crystal, space group, system, functional, result
K, -, "film with its surfaces parallel to the (111) planes, about 12 Å thick, with Na for the outermost K", PBE, E_vac − E_F 2.26 eV
NbTa5, P2/m, -, PET-OMAD-S (machine-learned potential), volume per atom 17.7 A^3/atom